Computed values

ligand-exchange pathway from CuCl + Zn(C2H5)2 to Cu(C2H5) + Zn(C2H5)Cl in the gas phase; collision theory for hard spheres 5 Å across (remark: not checked against measurements; no saddle was found, and the real rate may be far lower); common logarithm of an upper bound on the second-order rate coefficient in cm³ molecule⁻¹ s⁻¹ at 100 °C in the infinite-pressure limit: -9.5; common logarithm of an upper bound on the second-order rate coefficient in cm³ molecule⁻¹ s⁻¹ at 200 °C in the infinite-pressure limit: -9.5; common logarithm of an upper bound on the second-order rate coefficient in cm³ molecule⁻¹ s⁻¹ at 300 °C in the infinite-pressure limit: -9.4; common logarithm of an upper bound on the second-order rate coefficient in cm³ molecule⁻¹ s⁻¹ at 400 °C in the infinite-pressure limit: -9.4
ligand-exchange pathway from ZrF4 + AlI3 to ZrF3I + AlFI2 in the gas phase; collision-limit rate theory on CCSD(T)//ωB97X-D3(BJ) (remark: not checked against measurements; no saddle was found, and the real rate may be far lower; the pair may be trapped as a complex); common logarithm of an upper bound on the second-order rate coefficient in cm³ molecule⁻¹ s⁻¹ at 100 °C in the infinite-pressure limit: -9.7; common logarithm of an upper bound on the second-order rate coefficient in cm³ molecule⁻¹ s⁻¹ at 200 °C in the infinite-pressure limit: -9.7; common logarithm of an upper bound on the second-order rate coefficient in cm³ molecule⁻¹ s⁻¹ at 300 °C in the infinite-pressure limit: -9.6; common logarithm of an upper bound on the second-order rate coefficient in cm³ molecule⁻¹ s⁻¹ at 400 °C in the infinite-pressure limit: -9.6
the gas-phase ligand exchange Nb(CH3O)5 + AlH3 → NbH(CH3O)4 + AlH2(CH3O); collision theory for hard spheres 5 Å across (remark: not checked against measurements; no saddle was found, and the real rate may be far lower; the pair may be trapped as a complex); common logarithm of an upper bound on the second-order rate coefficient in cm³ molecule⁻¹ s⁻¹ at 100 °C in the infinite-pressure limit: -9.4; common logarithm of an upper bound on the second-order rate coefficient in cm³ molecule⁻¹ s⁻¹ at 200 °C in the infinite-pressure limit: -9.3; common logarithm of an upper bound on the second-order rate coefficient in cm³ molecule⁻¹ s⁻¹ at 300 °C in the infinite-pressure limit: -9.3; common logarithm of an upper bound on the second-order rate coefficient in cm³ molecule⁻¹ s⁻¹ at 400 °C in the infinite-pressure limit: -9.2
the gas-phase ligand exchange TiBr4 + AlH(CH3)2 → TiHBr3 + Al(CH3)2Br; collision-limit rate theory on PBE0-D3(BJ)//ωB97X-D3(BJ) (remark: not checked against measurements; no saddle was found, and the real rate may be far lower); common logarithm of an upper bound on the second-order rate coefficient in cm³ molecule⁻¹ s⁻¹ at 100 °C in the infinite-pressure limit: -9.7; common logarithm of an upper bound on the second-order rate coefficient in cm³ molecule⁻¹ s⁻¹ at 200 °C in the infinite-pressure limit: -9.6; common logarithm of an upper bound on the second-order rate coefficient in cm³ molecule⁻¹ s⁻¹ at 300 °C in the infinite-pressure limit: -9.5; common logarithm of an upper bound on the second-order rate coefficient in cm³ molecule⁻¹ s⁻¹ at 400 °C in the infinite-pressure limit: -9.5
gas-phase ligand exchange CuI + SiH3N(CH3)2 → Cu(N(CH3)2) + SiH3I; collision-limit rate theory on PBE0-D3(BJ)//ωB97X-D3(BJ) (remark: not checked against measurements; no saddle was found, and the real rate may be far lower; the pair may be trapped as a complex); common logarithm of an upper bound on the second-order rate coefficient in cm³ molecule⁻¹ s⁻¹ at 100 °C in the infinite-pressure limit: -31.4; common logarithm of an upper bound on the second-order rate coefficient in cm³ molecule⁻¹ s⁻¹ at 200 °C in the infinite-pressure limit: -26.6; common logarithm of an upper bound on the second-order rate coefficient in cm³ molecule⁻¹ s⁻¹ at 300 °C in the infinite-pressure limit: -23.5; common logarithm of an upper bound on the second-order rate coefficient in cm³ molecule⁻¹ s⁻¹ at 400 °C in the infinite-pressure limit: -21.3
gas-phase protolysis Co(tmeda)Cl2 + HCOOH → Co(tmeda)(HCOO)Cl + HCl, tmeda: tetramethylethylenediamine; collision-limit rate theory on PW6B95-D3(BJ)//ωB97X-D3(BJ) (remark: the same calculation in ωB97M-V missed its lab check on rates; no saddle was found, and the real rate may be far lower; a second search found a slower path, over a saddle); common logarithm of an upper bound on the second-order rate coefficient in cm³ molecule⁻¹ s⁻¹ at 100 °C in the infinite-pressure limit: -14.8; common logarithm of an upper bound on the second-order rate coefficient in cm³ molecule⁻¹ s⁻¹ at 200 °C in the infinite-pressure limit: -13.9; common logarithm of an upper bound on the second-order rate coefficient in cm³ molecule⁻¹ s⁻¹ at 300 °C in the infinite-pressure limit: -13.3; common logarithm of an upper bound on the second-order rate coefficient in cm³ molecule⁻¹ s⁻¹ at 400 °C in the infinite-pressure limit: -12.9
ligand exchange between GaF3 and SiH3N(CH3)2 to give Ga(N(CH3)2)F2 and SiH3F in the gas phase; collision theory for hard spheres 5 Å across (remark: not checked against measurements; no saddle was found, and the real rate may be far lower); common logarithm of an upper bound on the second-order rate coefficient in cm³ molecule⁻¹ s⁻¹ at 100 °C in the infinite-pressure limit: -9.5; common logarithm of an upper bound on the second-order rate coefficient in cm³ molecule⁻¹ s⁻¹ at 200 °C in the infinite-pressure limit: -9.4; common logarithm of an upper bound on the second-order rate coefficient in cm³ molecule⁻¹ s⁻¹ at 300 °C in the infinite-pressure limit: -9.4; common logarithm of an upper bound on the second-order rate coefficient in cm³ molecule⁻¹ s⁻¹ at 400 °C in the infinite-pressure limit: -9.4
ligand-exchange pathway from TiF4 + AlH(CH3)2 to TiHF3 + Al(CH3)2F in the gas phase; collision-limit rate theory on CCSD(T)//ωB97X-D3(BJ) (remark: not checked against measurements; no saddle was found, and the real rate may be far lower); common logarithm of an upper bound on the second-order rate coefficient in cm³ molecule⁻¹ s⁻¹ at 100 °C in the infinite-pressure limit: -9.5; common logarithm of an upper bound on the second-order rate coefficient in cm³ molecule⁻¹ s⁻¹ at 200 °C in the infinite-pressure limit: -9.4; common logarithm of an upper bound on the second-order rate coefficient in cm³ molecule⁻¹ s⁻¹ at 300 °C in the infinite-pressure limit: -9.4; common logarithm of an upper bound on the second-order rate coefficient in cm³ molecule⁻¹ s⁻¹ at 400 °C in the infinite-pressure limit: -9.4
Rh(PF3)2 + SiCl4 abstraction channel of the gas-phase RhCl(PF3)2 + SiCl3 reaction; collision theory for hard spheres 5 Å across (remark: not checked against measurements; no saddle was found, and the real rate may be far lower; one step's saddle wasn't found in DFT); common logarithm of an upper bound on the second-order rate coefficient in cm³ molecule⁻¹ s⁻¹ at 100 °C in the infinite-pressure limit: -9.6; common logarithm of an upper bound on the second-order rate coefficient in cm³ molecule⁻¹ s⁻¹ at 200 °C in the infinite-pressure limit: -9.6; common logarithm of an upper bound on the second-order rate coefficient in cm³ molecule⁻¹ s⁻¹ at 300 °C in the infinite-pressure limit: -9.5; common logarithm of an upper bound on the second-order rate coefficient in cm³ molecule⁻¹ s⁻¹ at 400 °C in the infinite-pressure limit: -9.5
ligand-exchange pathway from Nb(CH3)3Cl2 + AlCl3 to Nb(CH3)2Cl3 + Al(CH3)Cl2 in the gas phase; collision theory for hard spheres 5 Å across (remark: not checked against measurements; no saddle was found, and the real rate may be far lower); common logarithm of an upper bound on the second-order rate coefficient in cm³ molecule⁻¹ s⁻¹ at 100 °C in the infinite-pressure limit: -9.6; common logarithm of an upper bound on the second-order rate coefficient in cm³ molecule⁻¹ s⁻¹ at 200 °C in the infinite-pressure limit: -9.6; common logarithm of an upper bound on the second-order rate coefficient in cm³ molecule⁻¹ s⁻¹ at 300 °C in the infinite-pressure limit: -9.5; common logarithm of an upper bound on the second-order rate coefficient in cm³ molecule⁻¹ s⁻¹ at 400 °C in the infinite-pressure limit: -9.5
gas-phase protolysis Ni(acac)2 + CH3OH → Ni(CH3O)(acac) + Hacac, Hacac: acetylacetone (enol), acac: acetylacetonate; collision-limit rate theory on r2SCAN-D4//ωB97X-D3(BJ) (remark: the same calculation in ωB97M-V missed its lab check on rates; no saddle was found, and the real rate may be far lower; a ground state's spin is unsure); common logarithm of an upper bound on the second-order rate coefficient in cm³ molecule⁻¹ s⁻¹ at 100 °C in the infinite-pressure limit: -21.3; common logarithm of an upper bound on the second-order rate coefficient in cm³ molecule⁻¹ s⁻¹ at 200 °C in the infinite-pressure limit: -18.5; common logarithm of an upper bound on the second-order rate coefficient in cm³ molecule⁻¹ s⁻¹ at 300 °C in the infinite-pressure limit: -16.6; common logarithm of an upper bound on the second-order rate coefficient in cm³ molecule⁻¹ s⁻¹ at 400 °C in the infinite-pressure limit: -15.3
protonolysis reaction PtCl2(CO)2 + HN(CH3)2 → Pt(N(CH3)2)Cl(CO)2 + HCl in the gas phase; collision-limit rate theory on PW6B95-D3(BJ)//ωB97X-D3(BJ) (remark: the same calculation in ωB97M-V missed its lab check on rates; no saddle was found, and the real rate may be far lower); common logarithm of an upper bound on the second-order rate coefficient in cm³ molecule⁻¹ s⁻¹ at 100 °C in the infinite-pressure limit: -22.6; common logarithm of an upper bound on the second-order rate coefficient in cm³ molecule⁻¹ s⁻¹ at 200 °C in the infinite-pressure limit: -20.1; common logarithm of an upper bound on the second-order rate coefficient in cm³ molecule⁻¹ s⁻¹ at 300 °C in the infinite-pressure limit: -18.4; common logarithm of an upper bound on the second-order rate coefficient in cm³ molecule⁻¹ s⁻¹ at 400 °C in the infinite-pressure limit: -17.2